crystal & system & functional & remark & result \\
\hline
a Si vacancy near the interface of HfO2/SiO2 on Si(001) & 7.2 Å into the Si from interface 1, the upper (001) face of Si against SiO2, at a site bonded to 4 Si, Fermi level at the VBM of Si, against Si & HISS & one site in one model; the defect moves or rebonds away from this site; not checked against measurements & formation energy of the -1 charge state 5.46 eV \\
interstitial H atom close to the interface of amorphous HfO2 with single-layer WS2 & 5.6 Å into the amorphous HfO2 from interface 2, bonded to 1 O at charge +1, bonded to 3 Hf at charge -1, Fermi level at the VBM of monolayer WS2, against H2 molecules & HISS & one site in one model; not checked against measurements & formation energy of the -1 charge state 3.35 eV \\
Al(CH3)Cp adsorbed on Al-terminated D023-ZrAl3(110) & - & optB88-vdW//rev-vdW-DF2 & the same calculation in rev-vdW-DF2 missed its lab check; some starts fell apart, so it may be short-lived & formation energy relative to Al(s), CH4(g) and H2(g) 5.16 eV \\
O vacancy in the vicinity of the a-HfO2/a-La2O3 interface & a-HfO2 side, 3.2 Å from interface 2, site with 3 Hf nearest neighbors, Fermi level at the valence band maximum of a-La2O3, O2 molecule reference & DFT-HSE06 & one site in one model; not converged with the cell's size; a lower structure may be missing; not checked against measurements & formation energy of the +2 charge state -0.74 eV \\
OH on F-precovered Rh(111) (9.9 F/nm²) & in-plane cell area 1.01 nm² & rev-vdW-DF2 & this method missed its lab check on clean surfaces & formation energy referenced to gas-phase H2O and H2 0.17 eV; adsorption energy relative to that on the clean surface (positive = destabilized) 0.18 eV \\
V_Al near the Al2O3/Al0.25Ga0.75N(0001) interface & 0.8 Å into the Al0.25Ga0.75N from interface 1, the Ga face, (0001), of Al0.25Ga0.75N against Al2O3, at a site bonded to 3 N + 1 O, Fermi level at the VBM of Al0.25Ga0.75N, against fcc Al & HISS & one site in one model; a hybrid's energy for a metal is a doubtful reference; not checked against measurements & formation energy of the -1 charge state 11.22 eV; formation energy of the -2 charge state 13.60 eV; formation energy of the -3 charge state 16.50 eV \\
a Ge vacancy near the interface of SiO2 on Si0.5Ge0.5(001) strained to Si & 6.2 Å into the Si0.5Ge0.5 from interface 2, at a site bonded to 2 Ge + 2 Si, Fermi level at the VBM of Si0.5Ge0.5, against Ge & HISS & one site in one model; not checked against measurements & formation energy of the 0 charge state 3.96 eV \\
SiBrCl on Si-terminated Mo5Si3(110) & - & rev-vdW-DF2 & this method missed its lab check & reaction energy of formation from gaseous HCl, SiH4, HBr and H2 -2.81 eV \\
AlI4 on η2-CuAl(001), Al/Cu termination, axes chosen so that b < c < a & - & RPBE//rev-vdW-DF2 & the same calculation in rev-vdW-DF2 missed its lab check; some starts fell apart, so it may be short-lived & formation energy relative to Al(s), HI(g) and H2(g) -5.33 eV \\
a-In-Zn-O (In:Zn = 5:1) containing an O_i defect & averaged over sites, Fermi level at EC, chemical potential from ½O2 & DFT-HSE06 & a learned potential made the glass; not checked against measurements, and a related check on crystals missed & energy required to form the defect in charge state -2 -0.24 eV \\
AlI2 adsorbed on Al-terminated Ni2Al3(10-11) & - & r2SCAN+rVV10//rev-vdW-DF2 & the same calculation in rev-vdW-DF2 missed its lab check; some starts fell apart, so it may be short-lived & formation energy relative to Al(s), HI(g) and H2(g) -3.53 eV \\
O-vacancy defect in an a-In-Al-O film composition of In:Al = 2:1 (atomic) & averaged over sites, Fermi level at EC, chemical potential from ½O2 & HSE06 (relaxed in HSE06) & a learned potential made the glass; not checked against measurements; some of its traps are shallow in r2SCAN, and may ionise in a larger cell & energy required to form the defect in charge state 0 3.63 eV \\